Calculated properties

According to optB88-vdW, Sr$_2$HfPbO$_6$ (space group Fm-3m) (at 4.5 GPa) has a directional harmonic mean hole mass ⟨1/m$_h$*⟩⁻¹ of 1.265 m_e.
According to DFT-PBEsol, AlGa3O6 (space group Cm) (+2% biaxial strain in the (010) plane) (remark: doubtful) has a directional harmonic mean hole mass ⟨1/m$_h$*⟩⁻¹ of 3.429 m_e.